Computed values

C32H30Ag2N4O8 (space group P-1)
functional: r2SCAN+rVV10 shifted to the HSE06 gap
static refractive index n(0): 1.86
high-frequency dielectric constant: 3.44
refractive index at a wavelength of 589 nm: 1.92
long-wavelength refractive-index anisotropy: 0.392
birefringence (λ = 589 nm): 0.461
V-number: 16

TbHoCF2 (space group P3m1)
functional: r2SCAN shifted to the HSE06 gap
static refractive index n(0): 2.50
high-frequency dielectric constant: 6.23
refractive index at a wavelength of 589 nm: 3.21
long-wavelength refractive-index anisotropy: 0.257
birefringence (λ = 589 nm): 0.952
photon energy hν at the 1 per micron onset of direct absorption: 2.06 eV

Cs2Li3GaSe4 (space group Ibam)
functional: r2SCAN+rVV10 shifted to the HSE06 gap
static refractive index n(0): 2.11
high-frequency dielectric constant: 4.46
refractive index at a wavelength of 589 nm: 2.20
long-wavelength refractive-index anisotropy: 0.022
birefringence (λ = 589 nm): 0.024
V-number: 17

NiMg6CaO8 (space group P4/mmm)
functional: r2SCAN+U shifted to the HSE06 gap
static refractive index n(0): 1.77
high-frequency dielectric constant: 3.14
refractive index at a wavelength of 589 nm: 1.79
long-wavelength refractive-index anisotropy: 0.024
birefringence (λ = 589 nm): 0.028
V-number: 48

SnK2I2Cl2 (space group C2/m)
functional: r2SCAN+rVV10 shifted to the HSE06 gap
static refractive index n(0): 2.01
high-frequency dielectric constant: 4.03
refractive index at a wavelength of 589 nm: 2.13
long-wavelength refractive-index anisotropy: 0.214
birefringence (λ = 589 nm): 0.307
V-number: 9.9

MnInF3 (space group Ama2)
functional: r2SCAN+U shifted to the HSE06 gap
static refractive index n(0): 1.82
high-frequency dielectric constant: 3.32
refractive index at a wavelength of 589 nm: 1.92
long-wavelength refractive-index anisotropy: 0.110
birefringence (λ = 589 nm): 0.165
V-number: 11

C18H20CuN6O8 (space group P-1)
functional: r2SCAN+rVV10 shifted to the HSE06 gap
static refractive index n(0): 1.72
high-frequency dielectric constant: 2.95
refractive index at a wavelength of 589 nm: 1.74
long-wavelength refractive-index anisotropy: 0.399
birefringence (λ = 589 nm): 0.433
V-number: 37

GaBiSr2O5 (space group Cmc21)
functional: r2SCAN shifted to the HSE06 gap
static refractive index n(0): 2.07
high-frequency dielectric constant: 4.28
refractive index at a wavelength of 589 nm: 2.14
long-wavelength refractive-index anisotropy: 0.075
birefringence (λ = 589 nm): 0.075
V-number: 18

C8H8O6Zn (space group C2/c)
functional: r2SCAN+rVV10 shifted to the HSE06 gap
static refractive index n(0): 1.76
high-frequency dielectric constant: 3.08
refractive index at a wavelength of 589 nm: 1.80
long-wavelength refractive-index anisotropy: 0.130
birefringence (λ = 589 nm): 0.133
V-number: 22

CeLa2Cs2Se6 (space group C2/m)
functional: r2SCAN+rVV10 shifted to the HSE06 gap
static refractive index n(0): 2.23
high-frequency dielectric constant: 4.97
refractive index at a wavelength of 589 nm: 2.48
long-wavelength refractive-index anisotropy: 0.192
birefringence (λ = 589 nm): 0.359
photon energy hν at the 1 per micron onset of direct absorption: 2.33 eV

C14H8Mn2N2O10 (space group P21/c)
functional: r2SCAN+rVV10 shifted to the HSE06 gap
static refractive index n(0): 1.77
high-frequency dielectric constant: 3.13
refractive index at a wavelength of 589 nm: 1.82
long-wavelength refractive-index anisotropy: 0.260
birefringence (λ = 589 nm): 0.295
photon energy hν at the 1 per micron onset of direct absorption: 2.71 eV

CdPoI (space group C2/m)
functional: r2SCAN+rVV10 shifted to the HSE06 gap
static refractive index n(0): 2.67
high-frequency dielectric constant: 7.14
refractive index at a wavelength of 589 nm: 3.08
long-wavelength refractive-index anisotropy: 0.468
birefringence (λ = 589 nm): 0.742
photon energy hν at the 1 per micron onset of direct absorption: 1.50 eV

La4Zr3O12 (space group P1)
functional: r2SCAN shifted to the HSE06 gap
static refractive index n(0): 2.03
high-frequency dielectric constant: 4.14
refractive index at a wavelength of 589 nm: 2.07
long-wavelength refractive-index anisotropy: 0.040
birefringence (λ = 589 nm): 0.044
V-number: 39

Yb(IO3)3·2H2O (space group P-1)
functional: r2SCAN+rVV10 shifted to the HSE06 gap
static refractive index n(0): 1.81
high-frequency dielectric constant: 3.28
refractive index at a wavelength of 589 nm: 1.83
long-wavelength refractive-index anisotropy: 0.041
birefringence (λ = 589 nm): 0.044
V-number: 54

Ac2Pb2O7 (space group Fd-3m)
functional: r2SCAN shifted to the HSE06 gap
static refractive index n(0): 2.20
high-frequency dielectric constant: 4.82
refractive index at a wavelength of 589 nm: 2.35
photon energy hν at the 1 per micron onset of direct absorption: 2.39 eV
computed offset of the absorption onset above the band gap: 0.63 eV
photon energy hν at the 10 per micron onset of direct absorption: 3.15 eV

manganese dioxide (MnO2) (space group R-3m)
functional: r2SCAN+U+rVV10 shifted to the HSE06 gap
static refractive index n(0): 2.48
high-frequency dielectric constant: 6.15
refractive index at a wavelength of 589 nm: 2.63
long-wavelength refractive-index anisotropy: 0.510
birefringence (λ = 589 nm): 0.583
V-number: 13
experiment: MnO2 (phase not stated): refractive index 2.25 (at 589 nm)